Simulation summary

- ordered YSc0.5In0.5N2 (space group R3m): GGA-PBEsol formation energy from the elements -1.40 eV per atom
- Sn2PbS3 (space group P-3m1): GGA-PBE formation energy from the elements -0.46 eV per atom